| compound | space group | system | theory | result |
|---|---|---|---|---|
| HoPdAs (210) surface | Pnma, no. 62 | - | DFT (r2SCAN) | r2SCAN-calculated carbon adsorption energy ΔE_C 3.522 eV; adsorption energy of CH3 calculated with the r²SCAN functional 0.97 eV; difference in adsorption energy (C minus CH3) at the r2SCAN level 2.55 eV |
| Mn3Al5 | P4/mmm, no. 123 | - | DFT (r2SCAN) | largest site-resolved magnetic moment 3.05 μ_B; volume magnetization μ0M 0.00 T; abs((N_↑ − N_↓)/(N_↑ + N_↓)) at EF 0.00 %; E(lowest non-FM order) − E(FM) -19 meV per magnetic atom |
| Y3Ni5Al19 | Cmcm, no. 63 | - | DFT (r2SCAN) | total magnetic moment per atom 0.00 Bohr magnetons per atom |
| CaBiO3 | R3 | (11-20) surface | band alignment in G0W0 (on r²SCAN's bands) | quasiparticle ionisation energy (IE) from G_0W_0 6.74 eV; EA (G0W0, most stable surface) 3.48 eV |